Computed values

Within transition-state theory on CCSD(T)//PBE0-D3(BJ), the gas-phase reaction GaCl2(OiPr) → GaCl2(OH) + propene (remark: not checked against measurements) is found to have a base-10 logarithm of the high-pressure limiting rate constant (in s⁻¹) at 200 °C of -13.7, a base-10 logarithm of the high-pressure limiting rate constant (in s⁻¹) at 300 °C of -8.9 and a base-10 logarithm of the high-pressure limiting rate constant (in s⁻¹) at 400 °C of -5.5.

Within optB88-vdW//rev-vdW-DF2, adsorbed CHCHO on Ru(101̄5) (remark: the same calculation in rev-vdW-DF2 missed its lab check) is found to have a reaction energy to form it from the gases CH₄, H₂O and H₂ of 1.50 eV.

gaseous RuClBr2 (name: dibromochlororuthenium) was studied in PBE0-D3(BJ)//ωB97X-D3(BJ) (remark: not checked against measurements), where its vertical ionization energy equals 9.21 eV, its vertical electron affinity equals 2.97 eV, its EA_adiab equals 3.62 eV and its vertical detachment energy of the anion equals 4.00 eV.

Within HSE06 (relaxed in HSE06), a peroxy linkage formed by self-trapped holes (charge state +2) in an amorphous oxide of Ga and Zn in the atomic ratio 1:1 (located within a few Å of an O atom contributing to the VBM, whose bonds were originally 1.81 Å to Ga and 1.88 and 1.96 Å to Zn) (remark: a learned potential made the glass; not checked against measurements, and a related check on crystals missed; one site in one model; includes a lasting rearrangement of the glass) is found to have a U_eff of -1.34 eV.

Sb incorporated on the Si sublattice in low quartz (SiO₂) (spin-polarized, total moment 1 μB at charge state 0 and 0 μB at charge state -1, not the lowest-energy structure but a metastable one at charge state 0) was studied in hybrid DFT (HSE06), where its (0/−) CTL above the VBM equals 4.12 eV and its (0/−) CTL below the CBM equals 3.70 eV.

Within LAK + Landauer transport, the MnP-type NiSi(010) / about 10 Å of melt-quenched TaN / MnP-type NiSi(010) junction (the lowest in energy of 3 small samples, listed from the bottom up, close-packed rows parallel) (remark: the same calculation in r2SCAN missed its lab check on sharp joins of pure metals; a learned potential made the glass) is found to have an area-specific resistance of 5.85 fΩ m², a R̄ of 76.7 % and a specific Landauer conductance (per unit area) of 0.1311 ×10¹⁵ S/m².

Within r2SCAN+rVV10//rev-vdW-DF2, TiBr3 (R-3) (remark: not checked against measurements; has imaginary modes; open d shells are described poorly without a U) is found to have a formation energy from the elements (from solid Ti and Br₂ gas) of -1.67 eV atom⁻¹.

Within RPBE//rev-vdW-DF2, the reaction of adsorbed TiF₄ with adsorbed H to form adsorbed TiF₃ and adsorbed HF on the Si-terminated (111) surface of TiSi₂ in the C54 structure (remark: this method puts whole depositions too far uphill) is found to have a reaction energy for separately adsorbed reactants and products of 1.16 eV.

the third transition state in the aqueous cleavage of the Si-O bond of Si(OH)2-O in the ring Si(OH)2O(Si(OH)2O) (a cluster model of strained SiO2) by water (helped by H3PO4) (3 further explicit waters, etchant at 1 mol/L, associative path; at this point: Si-O breaks and H transfer) was studied in ωB97M-V/SMD//B3LYP-D4, where its bond order (Wiberg) of the Si–O linkage to the departing fragment equals 0.31, its partial charge on the central Si from IAO population analysis equals 1.89 e and its leaving O atom charge (IAO) equals -1.01 e.

The reaction C3H9OSi* + H2O → C3H10OSi + OH* at a full inhibitor layer of (dimethylamino)trimethylsilane (bound by SiMe3(NMe2) + H* → SiC3H9* + C2H7N; 3.9 per nm²) on non-crystalline Ta₂O₅ with 4.7 surface OH groups per square nanometer (1.27 nm² periodic slab model) was studied in HSE06-D3(BJ)//r2SCAN+rVV10 (remark: r2SCAN+rVV10 missed its lab check on layers' densities and losses; one patch of a glass that a learned potential made; the slab has a lower form), where its reaction barrier from the adsorbed state equals 0.94 eV, its ETS relative to the separated reactants equals 0.27 eV, its reaction energy to the adsorbed products, relative to the separated reactants equals -0.27 eV, its ΔE_rxn (separated reactants → separated products) equals 0.76 eV and its energy of desorption of the volatile product equals 1.03 eV.

Within ωB97M-V/SMD//B3LYP-D4, the aqueous cleavage of the Ge-Si bond of Ge(SiH3)(OH)2-SiH3 (a cluster model of SiGe) by water (helped by NH3) (3 further explicit waters, etchant at 1 mol/L, associative path) (remark: this method missed its lab check; the vibrations don't confirm a saddle) is found to have an electronic energy of TS2 (Ge-Si bond cleavage) relative to the separated reactants of 43.7 kJ/mol.

Within rev-vdW-DF2, solid Ga(C5H10NOS)(Et)2 (C5H10NOS has SMILES CCN(CC)C(=O)[S-]) (molecular crystal, space group P21/c, Z = 4 in the primitive cell, hypothetical structure based on the In analogue) (remark: this method missed its lab check on differences between like compounds; this functional's sublimation energies depend on the pseudopotentials) is found to have a ΔE_sub (static, no vibrations) of 104.7 kJ/mol, an enthalpy of sublimation at 298 K, estimated as the static sublimation energy minus 2RT of 99.7 kJ/mol, an intermolecular cohesive energy (molecules fixed in their crystal conformation) of 200.1 kJ/mol and a monomer relaxation energy E(optimized) − E(crystal geometry) of -95.4 kJ/mol.

one K atom on free-standing monolayer h-BN with a six-atom hole (one ring) whose 6 rim atoms each carry one H (at the transition state for passing through) was studied in r2SCAN+rVV10, where its E_def of the sheet equals 1.61 eV.

Within HSE06 ΔSCF on r2SCAN+rVV10 geometries, a surface O atom (bonded to 2 Al, and to Hf of the adsorbate; 0.2 Å above the adsorbate-free surface's top heavy atom; one of 2 alike) beside reacted HfCl4 (split into Cl3Hf (on Al and O) and Cl (on Al)) on pristine am-Al₂O₃ surface (θ = 0.90 nm⁻²) (remark: its lab check passed, but had no case like this; one small patch, and a learned potential made the glass; other products may be lower) is found to have an O 1s binding energy (referenced to the vacuum level of the adsorbate-free surface, calibrated to one measured line) of 537.31 eV and an O 1s chemical shift referenced to the substrate's own O 1s line of 0.49 eV.

WF₆-adsorbed hydroxylated wurtzite ZnO(0001) slab with 5.6 bridging OH/nm² (molecularly adsorbed at 0.92 per nm²) was studied in r2SCAN+rVV10 (remark: the slab has an unscreened polarization field; a bond of the surface opens), where its E_def(surface) equals 3.77 eV, its energy cost of distorting the adsorbate from its free geometry to its adsorbed geometry equals 4.69 eV, its ΔE_int of the deformed adsorbate and slab equals -11.60 eV and its nonlocal dispersion contribution to the adsorption energy equals -0.34 eV.

wurtzite-type GaN with gadolinium substituted on 16.7% of the cation sites (single-domain (0001) epitaxial film, +3% biaxial strain, alloy modeled by one Ga₄₀Gd₈N₄₈ SQS) was studied in DFT (r2SCAN) (remark: not checked against measurements), where its piezoelectric coefficient e33 equals 1.65 C m⁻², its piezoelectric coefficient e31 equals -0.29 C m⁻², its piezoelectric coefficient e15 equals -0.13 C m⁻² and its thin-film piezoelectric stress constant e31,f (clamped) equals -0.91 C m⁻².

charge-compensated La/Ce co-doped polar orthorhombic Hf₀.₅Zr₀.₅O₂ (Pca2_1) with La on 6.25% and Ce on 3.12% of cation sites and vacancies on 1.56% of O sites (unstressed, disorder represented by a single Zr₁₅Hf₁₄La₂CeO₆₃ quasirandom cell) was studied in r2SCAN+rVV10, where its ρ equals 7.976 g/cc and its effective polar-mode frequency equals 289 cm-1.

Within ωB97M-V//ωB97X-D3(BJ), the gas-phase ligand exchange Mo(N(CH3)2)4 + BH3 → MoH(N(CH3)2)3 + BH2N(CH3)2 is found to have an Eckart-barrier tunneling enhancement factor at the highest saddle point of the singlet route at 100 °C of 1, an Eckart-barrier tunneling enhancement factor at the highest saddle point of the singlet route at 200 °C of 1, an Eckart-barrier tunneling enhancement factor at the highest saddle point of the singlet route at 300 °C of 1 and an Eckart-barrier tunneling enhancement factor at the highest saddle point of the singlet route at 400 °C of 1.

Within ωB97M-V//ωB97X-D3(BJ), gaseous In(SMe) (name: (methanethiolato)indium) (remark: not checked against measurements) is found to have an EA_adiab of 0.45 eV.

Within DFT (PBEsol), Rh incorporated on the C sublattice in 4H-SiC (4H, C(k) site, q = +1) (remark: from a small supercell, whose images affect the defect strongly) is found to have an on-site force constant of Rh along the softest direction of 18.8 eV/Å², an intermediate principal on-site spring constant k_mid of rhodium of 18.8 eV/Å² and an on-site force constant of Rh along the stiffest direction of 24.6 eV/Å².

Interstitial vanadium diffusion in ferroelectric orthorhombic HfO₂ (path: the lowest for long-range travel along one line, charge +2) was studied in DFT (r2SCAN) (remark: depends on the cell's size; the supercell may bias an open shell's anisotropy; not checked against measurements), where its Em(ΔV/V0 = -1.5%, hydrostatic strain) equals 2.888 eV, its Em(ΔV/V0 = +1.5%, hydrostatic strain) equals 3.053 eV, its Em at -2% biaxial (001) in-plane strain equals 2.870 eV, its Em at +2% biaxial (001) in-plane strain equals 3.116 eV, its migration barrier Em, uniaxially stressed along [100] to -1% strain equals 2.934 eV and its migration barrier Em, uniaxially stressed along [100] to +1% strain equals 3.010 eV.

Within HSE06+rVV10 on r2SCAN+rVV10 geometries, one Co atom on unsupported monolayer h-BN with a di-vacancy defect (remark: not checked against measurements; leaving the opening costs more) is found to have a through-sheet diffusion barrier from where the atom lands of 0.14 eV.

Ge–O bond cleavage in Ge(OH)₃-OSiH₃ (a cluster model of SiGe oxide) by HF in aqueous solution (explicit solvation by 3 further H2O, 1 mol dm⁻³ etchant, by an associative mechanism) was studied in ωB97M-V/C-PCM//B3LYP-D4 (remark: this method missed its lab check; the change with temperature is unreliable), where its log10(k_Eyring/s⁻¹) per bond at 80 °C with 1 mol/L etchant equals 5.5.

Within harmonic transition-state theory on RPBE//rev-vdW-DF2, the reaction cyclo[CH2CH2CH2CHCHCH]* → chd* + H* on Al-terminated γ-TiAl(110) (chd: 1,3-cyclohexadiene) is found to have a log₁₀ of the forward rate constant kf (s⁻¹) at 200 °C of 2.2, a log₁₀ of the forward rate constant kf (s⁻¹) at 300 °C of 4.2, a log₁₀ of the forward rate constant kf (s⁻¹) at 400 °C of 5.5 and a common logarithm of the rate constant of the back reaction in s⁻¹ per site, at 300 °C and unit coverages of 4.4.